Calculations on a freestanding sheet of tetragonal RuS (ruthenium monosulfide) in P4/nmm (1-layer-thick film) with r2SCAN+rVV10+SOC yield a density of states N(E) averaged over approximately E_F ± 0.2 eV of 0.267 states/eV per atom.
With r²SCAN, we obtain for the (010) surface of Ag2CuAl4 in Imm2 (9.6 Å film) (remark: doubtful) a density of states N(E) averaged over approximately E_F ± 0.2 eV of 0.383 states/eV per atom.
With MS1, we obtain for the (10-10) surface of MgZn2-type Ru2Y (4.5 Å slab) a density of states N(E) averaged over approximately E_F ± 0.2 eV of 1.214 states/eV per atom.
With vdW-DF-cx, we obtain for the (001) surface of monoclinic Zn5AuNi6 in P2/m (6.2 Å slab) a density of states N(E) averaged over approximately E_F ± 0.2 eV of 0.815 states/eV per atom.
Calculations on the (100) surface of tetragonal PdRhBaSb2 in P4/nmm (7.0 Å slab) with optB88-vdW yield a density of states N(E) averaged over approximately E_F ± 0.2 eV of 0.809 states/eV per atom.
With r²SCAN, we obtain for the (110) surface of tetragonal In2Ca2Sr2N in I4_1/amd (5.5 Å slab) a density of states N(E) averaged over approximately E_F ± 0.2 eV of 0.774 states/eV per atom.
With GGA-PBEsol, we obtain for the (10-11) surface of rhombohedral Zr5C4 in R-3m (8.6 Å slab) a density of states N(E) averaged over approximately E_F ± 0.2 eV of 0.739 states/eV per atom.
Calculations on the (100) surface of Mg2B in C2/m (10.8 Å film) with r²SCAN yield a density of states N(E) averaged over approximately E_F ± 0.2 eV of 0.271 states/eV per atom.
Calculations on orthorhombic Sn6Au2Mn in Immm with GGA-PBEsol yield a density of states N(E) averaged over approximately E_F ± 0.2 eV of 0.545 states/eV per atom, a near-E_F spin polarization of -14.10 %, a G_Hill of 13.20 GPa, an E_VRH of 37.23 GPa, a largest on-site spin moment of 2.876 Bohr magnetons and a ν_VRH of 0.410.
Calculations on the (110) surface of Ni7Zn3 in C2/m (10.3 Å film) with HSE yield a density of states N(E) averaged over approximately E_F ± 0.2 eV of 0.219 states/eV per atom, a near-E_F spin polarization of -3.39 % and a largest on-site spin moment of 0.967 Bohr magnetons.
With MS1, we obtain for trigonal Ag3Pd2Mg4 in P-3m1 a density of states N(E) averaged over approximately E_F ± 0.2 eV of 0.344 states/eV per atom.
Calculations on tetragonal SnPt8 in I4/mmm with r2SCAN+D3(BJ)+SOC yield a density of states N(E) averaged over approximately E_F ± 0.2 eV of 0.917 states/eV per atom.